Simulation summary

| Formula | Space group | Case | Functional | Remark | Result |
|---|---|---|---|---|---|
| AlB₂ | P6/mmm, No. 191 | r2SCAN-optimized geometry | GGA-PBEsol | - | ballistic conductance per area (across the (0001) plane) 1.03 ×10¹⁵ S/m²; ballistic conductance per area (across the (10-10) plane) 0.769 ×10¹⁵ S/m²; ballistic conductance per area (across the (11-20) plane) 0.732 ×10¹⁵ S/m²; ballistic conductance per area (across the (10-11) plane) 0.843 ×10¹⁵ S/m² |
| Zr₅Sb₄ | P6₃/mcm, No. 193 | r2SCAN-optimized geometry | r2SCAN with spin–orbit coupling | - | ballistic conductance per area (across the (0001) plane) 0.477 ×10¹⁵ S/m²; ballistic conductance per area (across the (10-10) plane) 0.299 ×10¹⁵ S/m²; ballistic conductance per area (across the (11-20) plane) 0.302 ×10¹⁵ S/m²; ballistic conductance per area (across the (10-11) plane) 0.435 ×10¹⁵ S/m² |
| Al₃Ir | P6₃/mmc, No. 194 | - | r2SCAN with spin–orbit coupling | not checked against measurements; the lattice has imaginary phonons at 295 K in one or more functionals | ballistic conductance per area (across the (0001) plane) 0.335 ×10¹⁵ S/m²; ballistic conductance per area (across the (10-10) plane) 0.229 ×10¹⁵ S/m²; ballistic conductance per area (across the (11-20) plane) 0.233 ×10¹⁵ S/m²; ballistic conductance per area (across the (10-11) plane) 0.252 ×10¹⁵ S/m²; ballistic conductance per area (mean over all planes) 0.266 ×10¹⁵ S/m² |
| Pd₄S | P4̄2₁c, No. 114 | r2SCAN-optimized geometry | HSE | - | ballistic conductance per area (across the (001) plane) 0.271 ×10¹⁵ S/m²; ballistic conductance per area (across the (100) plane) 0.419 ×10¹⁵ S/m²; ballistic conductance per area (across the (110) plane) 0.439 ×10¹⁵ S/m²; ballistic conductance per area (across the (101) plane) 0.368 ×10¹⁵ S/m²; ballistic conductance per area (across the (111) plane) 0.398 ×10¹⁵ S/m² |
| beta-Ta₂H | - | relaxed using the r2SCAN functional, a the shortest axis and c the longest | r2SCAN with spin–orbit coupling | - | ballistic conductance per area (across the (001) plane) 0.736 ×10¹⁵ S/m²; ballistic conductance per area (across the (100) plane) 0.910 ×10¹⁵ S/m²; ballistic conductance per area (across the (010) plane) 0.759 ×10¹⁵ S/m²; ballistic conductance per area (across the (110) plane) 0.840 ×10¹⁵ S/m²; ballistic conductance per area (across the (101) plane) 0.847 ×10¹⁵ S/m²; ballistic conductance per area (across the (011) plane) 0.798 ×10¹⁵ S/m² |
| IrCuB | Fdd2 | r2SCAN structure, axes c < a < b | HSE | - | ballistic conductance per area (across the (111) plane) 0.168 ×10¹⁵ S/m² |
| CaCu5-type LaCu5 | P6/mmm | r2SCAN structure | r2SCAN with spin–orbit coupling | - | ballistic conductance per area (across the (0001) plane) 0.893 ×10¹⁵ S/m²; ballistic conductance per area (across the (10-10) plane) 0.570 ×10¹⁵ S/m²; ballistic conductance per area (across the (11-20) plane) 0.582 ×10¹⁵ S/m²; ballistic conductance per area (across the (10-11) plane) 0.819 ×10¹⁵ S/m² |
| hexagonal Ti₅Si₃ | - | - | TASK | not checked against measurements | ballistic conductance per area (across the (0001) plane) 0.402 ×10¹⁵ S/m²; ballistic conductance per area (across the (10-10) plane) 0.276 ×10¹⁵ S/m²; ballistic conductance per area (across the (11-20) plane) 0.274 ×10¹⁵ S/m²; ballistic conductance per area (across the (10-11) plane) 0.375 ×10¹⁵ S/m²; ballistic conductance per area (mean over all planes) 0.338 ×10¹⁵ S/m² |
| B20 RhSi | - | r2SCAN-optimized geometry | GGA-PBEsol | - | ballistic conductance per area (across the (001) plane) 0.0976 ×10¹⁵ S/m²; ballistic conductance per area (across the (110) plane) 0.100 ×10¹⁵ S/m²; ballistic conductance per area (across the (111) plane) 0.102 ×10¹⁵ S/m² |
| Lu2AlSi2 | Immm | r2SCAN structure, axes a < b < c | GGA-PBEsol | - | ballistic conductance per area (across the (111) plane) 0.527 ×10¹⁵ S/m² |
| KZrS₂ | R3̄m, No. 166 | r2SCAN-optimized geometry | LAK | the lattice has imaginary phonons at 295 K in one or more functionals | ballistic conductance per area (across the (0001) plane) 0.118 ×10¹⁵ S/m²; ballistic conductance per area (across the (10-10) plane) 0.472 ×10¹⁵ S/m²; ballistic conductance per area (across the (11-20) plane) 0.466 ×10¹⁵ S/m²; ballistic conductance per area (across the (10-11) plane) 0.466 ×10¹⁵ S/m² |
| LaAuBi2 | P4/nmm | r2SCAN structure | r²SCAN | without dispersion, so weakly bound layers or chains may lie too far apart | ballistic conductance per area (across the (001) plane) 0.219 ×10¹⁵ S/m²; ballistic conductance per area (across the (100) plane) 0.405 ×10¹⁵ S/m²; ballistic conductance per area (across the (110) plane) 0.358 ×10¹⁵ S/m²; ballistic conductance per area (across the (101) plane) 0.386 ×10¹⁵ S/m²; ballistic conductance per area (across the (111) plane) 0.350 ×10¹⁵ S/m² |
| Al₈Mo₃ | C2/m, No. 12 | - | GGA-PBEsol | not checked against measurements; it has a gap in HSE06, so may be no metal | ballistic conductance per area (across the (111) plane) 0.0179 ×10¹⁵ S/m²; ballistic conductance per area (mean over all planes) 0.0201 ×10¹⁵ S/m² |
| ThCr2Si2-type BaRu₂As₂ | - | r2SCAN-optimized geometry | r2SCAN with spin–orbit coupling | - | ballistic conductance per area (across the (001) plane) 0.203 ×10¹⁵ S/m²; ballistic conductance per area (across the (100) plane) 0.309 ×10¹⁵ S/m²; ballistic conductance per area (across the (110) plane) 0.300 ×10¹⁵ S/m²; ballistic conductance per area (across the (101) plane) 0.304 ×10¹⁵ S/m²; ballistic conductance per area (across the (111) plane) 0.295 ×10¹⁵ S/m² |
| NbNiP | Pnma, No. 62 | r²SCAN geometry, b < a < c setting | LAK | - | ballistic conductance per area (across the (111) plane) 0.179 ×10¹⁵ S/m² |
| β-Ca | - | r2SCAN-optimized geometry | LAK | the lattice has imaginary phonons at 295 K in one or more functionals | ballistic conductance per area (across the (001) plane) 0.714 ×10¹⁵ S/m²; ballistic conductance per area (across the (110) plane) 0.698 ×10¹⁵ S/m²; ballistic conductance per area (across the (111) plane) 0.675 ×10¹⁵ S/m² |
| Zr₅Sn₃S | P6₃/mcm, No. 193 | r2SCAN-optimized geometry | HSE | - | ballistic conductance per area (across the (0001) plane) 0.322 ×10¹⁵ S/m²; ballistic conductance per area (across the (10-10) plane) 0.183 ×10¹⁵ S/m²; ballistic conductance per area (across the (11-20) plane) 0.189 ×10¹⁵ S/m²; ballistic conductance per area (across the (10-11) plane) 0.286 ×10¹⁵ S/m² |
| antiperovskite Ca₃TlN | - | r2SCAN-optimized geometry | GGA-PBEsol | - | ballistic conductance per area (across the (001) plane) 0.334 ×10¹⁵ S/m²; ballistic conductance per area (across the (110) plane) 0.422 ×10¹⁵ S/m²; ballistic conductance per area (across the (111) plane) 0.480 ×10¹⁵ S/m² |
| LiRhIn2 | Fm-3m | r2SCAN structure | LAK | - | ballistic conductance per area (across the (001) plane) 0.795 ×10¹⁵ S/m²; ballistic conductance per area (across the (110) plane) 0.770 ×10¹⁵ S/m²; ballistic conductance per area (across the (111) plane) 0.801 ×10¹⁵ S/m² |
| Pb | Fm3̄m, No. 225 | r2SCAN-optimized geometry | LAK | - | ballistic conductance per area (across the (001) plane) 0.950 ×10¹⁵ S/m²; ballistic conductance per area (across the (110) plane) 0.860 ×10¹⁵ S/m²; ballistic conductance per area (across the (111) plane) 0.907 ×10¹⁵ S/m² |
| Pt₂NiGe | Fmmm, No. 69 | relaxed using the r2SCAN functional, a the shortest axis and c the longest | HSE | - | ballistic conductance per area (across the (001) plane) 0.153 ×10¹⁵ S/m²; ballistic conductance per area (across the (100) plane) 0.124 ×10¹⁵ S/m²; ballistic conductance per area (across the (010) plane) 0.155 ×10¹⁵ S/m²; ballistic conductance per area (across the (110) plane) 0.153 ×10¹⁵ S/m²; ballistic conductance per area (across the (101) plane) 0.148 ×10¹⁵ S/m²; ballistic conductance per area (across the (011) plane) 0.159 ×10¹⁵ S/m² |
| Zr₂Si | I4/mcm, No. 140 | r2SCAN-optimized geometry | HSE | - | ballistic conductance per area (across the (001) plane) 0.511 ×10¹⁵ S/m²; ballistic conductance per area (across the (100) plane) 0.270 ×10¹⁵ S/m²; ballistic conductance per area (across the (110) plane) 0.271 ×10¹⁵ S/m²; ballistic conductance per area (across the (101) plane) 0.444 ×10¹⁵ S/m²; ballistic conductance per area (across the (111) plane) 0.405 ×10¹⁵ S/m² |
| Ni3Sn-type La₃Al | P6₃/mmc, No. 194 | r2SCAN-optimized geometry | HSE | - | ballistic conductance per area (across the (0001) plane) 0.378 ×10¹⁵ S/m²; ballistic conductance per area (across the (10-10) plane) 0.527 ×10¹⁵ S/m²; ballistic conductance per area (across the (11-20) plane) 0.520 ×10¹⁵ S/m²; ballistic conductance per area (across the (10-11) plane) 0.472 ×10¹⁵ S/m² |
| ScRu₂ | P6₃/mmc, No. 194 | - | LAK | not checked against measurements | ballistic conductance per area (across the (0001) plane) 0.917 ×10¹⁵ S/m²; ballistic conductance per area (across the (10-10) plane) 0.570 ×10¹⁵ S/m²; ballistic conductance per area (across the (11-20) plane) 0.590 ×10¹⁵ S/m²; ballistic conductance per area (across the (10-11) plane) 0.695 ×10¹⁵ S/m²; ballistic conductance per area (mean over all planes) 0.729 ×10¹⁵ S/m² |
| Ga | Cmcm | r2SCAN structure, axes a < c < b | r2SCAN with spin–orbit coupling | the lattice has imaginary phonons at 295 K in one or more functionals | ballistic conductance per area (across the (001) plane) 1.22 ×10¹⁵ S/m²; ballistic conductance per area (across the (100) plane) 0.898 ×10¹⁵ S/m²; ballistic conductance per area (across the (010) plane) 0.972 ×10¹⁵ S/m²; ballistic conductance per area (across the (110) plane) 0.915 ×10¹⁵ S/m²; ballistic conductance per area (across the (101) plane) 1.09 ×10¹⁵ S/m²; ballistic conductance per area (across the (011) plane) 1.15 ×10¹⁵ S/m² |
| ZrTi₂O | Cmmm, No. 65 | r2SCAN-relaxed structure, c < a < b | GGA-PBEsol | - | ballistic conductance per area (across the (001) plane) 0.411 ×10¹⁵ S/m²; ballistic conductance per area (across the (100) plane) 0.592 ×10¹⁵ S/m²; ballistic conductance per area (across the (010) plane) 0.577 ×10¹⁵ S/m²; ballistic conductance per area (across the (110) plane) 0.591 ×10¹⁵ S/m²; ballistic conductance per area (across the (101) plane) 0.498 ×10¹⁵ S/m²; ballistic conductance per area (across the (011) plane) 0.449 ×10¹⁵ S/m² |
| PtHg4 | Im-3m | r2SCAN structure | HSE | - | ballistic conductance per area (across the (001) plane) 0.200 ×10¹⁵ S/m²; ballistic conductance per area (across the (110) plane) 0.202 ×10¹⁵ S/m²; ballistic conductance per area (across the (111) plane) 0.211 ×10¹⁵ S/m² |
| jacutingaite (HgPt₂Se₃) | - | r2SCAN-optimized geometry | r²SCAN | - | ballistic conductance per area (across the (0001) plane) 0.0730 ×10¹⁵ S/m²; ballistic conductance per area (across the (10-10) plane) 0.0988 ×10¹⁵ S/m²; ballistic conductance per area (across the (11-20) plane) 0.0991 ×10¹⁵ S/m²; ballistic conductance per area (across the (10-11) plane) 0.0840 ×10¹⁵ S/m² |
| La₃Pt₂ | R3̄, No. 148 | r2SCAN-optimized geometry | r2SCAN with spin–orbit coupling | - | ballistic conductance per area (across the (0001) plane) 0.220 ×10¹⁵ S/m²; ballistic conductance per area (across the (10-10) plane) 0.200 ×10¹⁵ S/m²; ballistic conductance per area (across the (11-20) plane) 0.202 ×10¹⁵ S/m²; ballistic conductance per area (across the (10-11) plane) 0.205 ×10¹⁵ S/m² |
| LuIr3B2 | P6/mmm | - | LAK | not checked against measurements; the lattice has imaginary phonons at 295 K in one or more functionals | ballistic conductance per area (across the (0001) plane) 0.606 ×10¹⁵ S/m²; ballistic conductance per area (across the (10-10) plane) 0.340 ×10¹⁵ S/m²; ballistic conductance per area (across the (11-20) plane) 0.342 ×10¹⁵ S/m²; ballistic conductance per area (across the (10-11) plane) 0.558 ×10¹⁵ S/m²; ballistic conductance per area (mean over all planes) 0.454 ×10¹⁵ S/m² |
| AuCu3-type ScIn₃ | Pm3̄m, No. 221 | r2SCAN-optimized geometry | HSE | - | ballistic conductance per area (across the (001) plane) 0.689 ×10¹⁵ S/m²; ballistic conductance per area (across the (110) plane) 0.683 ×10¹⁵ S/m²; ballistic conductance per area (across the (111) plane) 0.671 ×10¹⁵ S/m² |
| YNiSn | Pnma | r2SCAN structure, axes b < a < c | HSE | - | ballistic conductance per area (across the (111) plane) 0.472 ×10¹⁵ S/m² |